Al₁₅La₃Ge₅O₃₇ (Cc, #9) | MACE-MPA-0 (machine-learned potential) | average volume per atom: 10.7 A^3/atom